{"formula": "Cu on Si's site with added H near the interface of SiO2 on Si(001)", "case": "3.6 Å into the Si from interface 1", "xc": "HISS", "remark": "one site in one model; not checked against measurements", "0/-1 trap level above the silicon valence band edge [eV]": 0.78, "-1/-2 trap level above the silicon valence band edge [eV]": 1.40}
{"formula": "complex of one nitrogen vacancy and 2 fluorine atoms near the interface of Si₂N₂O on Si(001)", "case": "depth in Si = 0.2 Å, relative to interface 1", "xc": "TASK", "remark": "one site in one model; includes a wider rearrangement of the stack; the same calculation in HSE06 missed its lab check", "0/-1 trap level above the silicon valence band edge [eV]": 0.88}
{"formula": "interstitial H near the interface of HfO₂/SiO₂ on Si(110)", "case": "depth 0.6 Å in Si at interface 1 (top (110) Si face against SiO₂), bonded to 1 Si in charge state +1 and to 1 Si in charge state -1", "xc": "HSE06 hybrid DFT", "remark": "one site in one model; its depth differs with its charge; this method missed its lab check", "+1/-1 trap level above the silicon valence band edge [eV]": 0.93, "distance of the (+1/-1) trap level below EC of Si [eV]": 0.20, "trap energy ET − EV for the +1/-1 transition, with respect to the a-SiO₂ valence band [eV]": 4.47, "trap depth below the conduction band of amorphous SiO₂, +1/-1 transition [eV]": 3.01, "trap energy ET − EV for the +1/-1 transition, with respect to the a-HfO₂ valence band [eV]": 3.78, "trap depth below the conduction band of amorphous HfO₂, +1/-1 transition [eV]": 1.77}
{"formula": "an N vacancy with added F near the interface of Si3N4 on Si(001)", "case": "2.1 Å into the amorphous Si3N4 from interface 1", "xc": "HISS", "remark": "one site in one model; one charge is only metastable; includes a wider rearrangement of the stack; the defect moves or rebonds away from this site; the same calculation in HSE06 missed its lab check", "0/-1 trap level above the silicon valence band edge [eV]": 2.91, "0/-2 trap level above the silicon valence band edge [eV]": 2.79}
{"formula": "an O vacancy near the interface of Al2O3 on Si(001)", "case": "5.3 Å into the amorphous Al2O3 from interface 2, the lower (001) face of Si against Al2O3, at a site bonded to 3 Al", "xc": "HISS", "remark": "one site in one model; one charge is only metastable; includes a wider rearrangement of the stack; not converged with the cell's size; a lower structure may be missing; the same calculation in HSE06 missed its lab check", "+2/+1 trap level above the silicon valence band edge [eV]": 1.51}
{"formula": "an O vacancy with added 2 H near the interface of Hf0.5Zr0.5O2/SiO2 on Si(001)", "case": "0.1 Å into the amorphous Hf0.5Zr0.5O2 from interface 2, the first interface of SiO2 with Hf0.5Zr0.5O2", "xc": "r2SCAN meta-GGA", "remark": "one site in one model; one charge is only metastable; includes a wider rearrangement of the stack; its depth differs with its charge; the same calculation in HSE06 missed its lab check", "+2/+1 trap level above the silicon valence band edge [eV]": 1.56, "+1/0 trap level above the silicon valence band edge [eV]": -1.57}
{"formula": "B replacing one Si atom near the interface of the Si₄O₅N₂/Si(001) stack after H addition", "case": "depth in Si = 1.1 Å, relative to interface 1", "xc": "TASK", "remark": "one site in one model; one charge is only metastable; includes a wider rearrangement of the stack; the same calculation in HSE06 missed its lab check", "+2/+1 trap level above the silicon valence band edge [eV]": 1.41, "+1/0 trap level above the silicon valence band edge [eV]": -2.90}